Computed values

PBEsol run on Ti2Sn2S7Se, two-dimensional crystal, uniaxial strain of +3.2% parallel to the shortest primitive vector (remark: doubtful) finished: elastic strain energy = 5.847 meV atom⁻¹
LDA run on Ga2SbAs (P-4m2), under biaxial strain of +3% in the (100) plane finished: elastic strain energy = 17.17 meV atom⁻¹, average in-plane stress (σ_xx + σ_yy)/2 (tensile > 0) = 3.676 GPa